Calculated properties

Within PET-OMat-S+D3(BJ) (machine-learned potential), InSbS2Se (space group P21/m) is found to have a formation energy of -0.38 eV atom⁻¹.
Pt2CdZn (space group P4/mmm) was studied in MACE-MPA-0 (machine-learned potential), where its formation energy equals -0.45 eV atom⁻¹.